Calculated properties

Within DFT (PBE), CdHg5S6 (Pm) is found to have a formation energy of -0.24 eV/atom.

Within r²SCAN+D3(BJ), Mo4S5SeTe2 (Cm) is found to have a formation energy of -0.81 eV/atom.

Nb2Cd3SbP3 (R3m) was studied in DFT (PBEsol), where its formation energy equals 0.03 eV/atom.

Within DFT (r2SCAN), KLaHf2O6 (Imm2) (remark: doubtful: it includes the strain energy of another functional's geometry) is found to have a formation energy of -3.52 eV/atom.